DFT results

formula; system; functional; remark; static sublimation energy (no vibrations) [kJ/mol]; sublimation enthalpy at 298 K (estimated as the static energy minus 2RT) [kJ/mol]; D4 dispersion part of the static sublimation energy [kJ/mol]
bulk solid Ru(GeCl₃)₂(CO)₄; crystalline molecular solid of P21 symmetry, 4 formula units per primitive unit cell; PBE0-D4//rev-vdW-DF2; the same calculation in rev-vdW-DF2 missed its lab check on differences between like compounds; 113.1; 108.2; 111.9